| Crystal | Symmetry | System | Method | Remark | Result |
|---|---|---|---|---|---|
| alpha-gallium sesquioxide | - | Mn(Ga), q = +1, S = 3/2, without phonon–carrier scattering, orientational average | r²SCAN + T-matrix and Boltzmann transport | this method missed its lab check on dopants that give free carriers; the defect's scattering is probably a little low; leaves out scattering by the defect's spin or reorientation | defect density threshold for 10% suppression of κ_ph at T = 300 K 3.3e+20 cm⁻³ |
| cassiterite (tin(IV) oxide) | - | As(O), charge state +3, off-site As (interstitial–vacancy-like), free-carrier scattering neglected, directionally averaged | HSE06 (partly with r²SCAN force constants) + T-matrix and Boltzmann transport | the same calculation in r2SCAN missed its lab check on dopants that give free carriers; the defect's scattering is probably a little low | defect density threshold for 10% suppression of κ_ph at T = 300 K 5.8e+18 cm⁻³; defect density threshold for 50% suppression of κ_ph at T = 300 K 8.1e+19 cm⁻³ |
| carbon | Fd-3m | Se(C), +1 charge state with 1 unpaired e⁻, excluding scattering by free carriers | PBEsol (partly with r²SCAN force constants) + T-matrix and Boltzmann transport | the same calculation in r2SCAN missed its lab check on dopants that give free carriers; leaves out scattering by the defect's spin or reorientation; from a small supercell, whose images affect the defect strongly | defect density threshold for 10% suppression of κ_ph at T = 300 K 7.5e+17 cm⁻³; defect density threshold for 50% suppression of κ_ph at T = 300 K 1.1e+19 cm⁻³ |
| bixbyite In2O3 | Ia-3 | N on O's site, charge -1, no free-carrier scattering | r²SCAN + T-matrix and Boltzmann transport | this method missed its lab check on dopants that give free carriers; the defect's scattering is probably a little low | defect density threshold for 10% suppression of κ_ph at T = 300 K 7.6e+20 cm⁻³ |
| 4H-SiC | P63mc | Nb on Si's site, 4H polytype, quasi-cubic (k) Si site, neutral, 1 unpaired electron, averaged over directions | HSE06 (partly with r²SCAN force constants) + T-matrix and Boltzmann transport | the same calculation in r2SCAN missed its lab check; leaves out scattering by the defect's spin or reorientation; rough, as its electronic state depends on the k-points; the force constants are rough | defect density threshold for 10% suppression of κ_ph at T = 300 K 1.1e+18 cm⁻³; defect density threshold for 50% suppression of κ_ph at T = 300 K 2.3e+19 cm⁻³ |
| wurtzite gallium mononitride | - | Feᵢ, q = +3, S = 5/2, without phonon–carrier scattering, orientational average | r²SCAN + T-matrix and Boltzmann transport | this method missed its lab check on dopants that give free carriers; the defect's scattering is probably a little low; leaves out scattering by the defect's spin or reorientation | defect density threshold for 10% suppression of κ_ph at T = 300 K 3.6e+18 cm⁻³; defect density threshold for 50% suppression of κ_ph at T = 300 K 5.6e+19 cm⁻³ |
| β-Si3N4 | P63/m | H on N's site, 2c (on the threefold axis) N site, charge -2, H relaxed off the site, like an interstitial beside a vacancy, no free-carrier scattering, averaged over directions | HSE06 (partly with r²SCAN force constants) + T-matrix and Boltzmann transport | the same calculation in r2SCAN missed its lab check on dopants that give free carriers; the defect's scattering is probably a little low; this method makes the pure crystal's conductivity far too high; a defect's relative effect may be much too large; rough, as an atom is too loosely held to be harmonic | defect density threshold for 10% suppression of κ_ph at T = 300 K 6.4e+18 cm⁻³; defect density threshold for 50% suppression of κ_ph at T = 300 K 8.2e+19 cm⁻³ |
| IGZO | R3m | Ce(In), ordered structure, charge state +1, phonon-carrier scattering neglected, directionally averaged | r²SCAN + T-matrix and Boltzmann transport | this method missed its lab check on dopants that give free carriers; the defect's scattering is probably a little low; the real, disordered material conducts heat much less well | defect density threshold for 10% suppression of κ_ph at T = 300 K 1.4e+20 cm⁻³ |
| diamond-cubic germanium | - | Co(Ge), neutral charge state with 1 unpaired electron | r²SCAN + T-matrix and Boltzmann transport | this method missed its lab check; leaves out scattering by the defect's spin or reorientation | defect density threshold for 10% suppression of κ_ph at T = 300 K 7.8e+18 cm⁻³; defect density threshold for 50% suppression of κ_ph at T = 300 K 1.4e+20 cm⁻³ |
| wurtzite AlN | P63mc | Ce on Al's site, neutral, 1 unpaired electron, averaged over directions | PBEsol (partly with r²SCAN force constants) + T-matrix and Boltzmann transport | the same calculation in r2SCAN missed its lab check; leaves out scattering by the defect's spin or reorientation; sensitive to a small gap between the defect's levels | defect density threshold for 10% suppression of κ_ph at T = 300 K 1.6e+18 cm⁻³; defect density threshold for 50% suppression of κ_ph at T = 300 K 3.7e+19 cm⁻³ |
| wurtzite BeO | P63mc | interstitial As, charge +3, no free-carrier scattering, averaged over directions | HSE06 (partly with r²SCAN force constants) + T-matrix and Boltzmann transport | the same calculation in r2SCAN missed its lab check on dopants that give free carriers; the defect's scattering is probably a little low | defect density threshold for 10% suppression of κ_ph at T = 300 K 2.5e+18 cm⁻³; defect density threshold for 50% suppression of κ_ph at T = 300 K 2.7e+19 cm⁻³ |